Q: What does r2SCAN ΔSCF on r2SCAN+rVV10 geometries give for a surface Al atom (bonded to 6 Ru and 4 Al, and to I and Hf of the adsorbate; 0.1 Å below the adsorbate-free surface's top heavy atom; one of 2 alike) beside intact adsorbed HfI4 on bare RuAl(110) (coverage 1.00 per nm²) (remark: its lab check passed, but had no case like this; partly dissociated, with a bond stretched by over 18%)?
A: The Al 2p3/2 core-level shift with respect to the substrate line is 0.41 eV, the Al 2p3/2 XPS shift due to initial-state effects, measured from the substrate's own peak is 0.52 eV and the Al 2p3/2 final-state shift vs. the substrate line is -0.11 eV.

Q: What does HSE06 ΔSCF on r2SCAN+rVV10 geometries give for a surface Al atom (bonded to 6 O; 1.0 Å below the surface's top heavy atom; one of 7 alike) of clean α-Al2O3(0001)?
A: The Al 2p3/2 core-level shift with respect to the substrate line is -0.52 eV.

Q: What does r2SCAN ΔSCF on r2SCAN+rVV10 geometries give for a surface Al atom (bonded to 6 Ni and 2 Al, and to N of the adsorbate; 0.2 Å above the adsorbate-free surface's top heavy atom) beside intact adsorbed aniline on pristine NiAl(110) (coverage 1.08 per nm²) (remark: its lab check passed, but had no case like this)?
A: The Al 2p3/2 core-level shift with respect to the substrate line is 0.30 eV, the Al 2p3/2 XPS shift due to initial-state effects, measured from the substrate's own peak is 0.43 eV and the Al 2p3/2 final-state shift vs. the substrate line is -0.13 eV.